Formula & System & Method & Average in-plane Young's modulus of the sheet [N/m] \\
\hline
InGaTe$_3$ & freestanding sheet & PET-OMat-S (machine-learned potential) & 45.05 \\
ZrSSe & freestanding sheet & PET-OMat-S+D3(BJ) (machine-learned potential) & 70.99 \\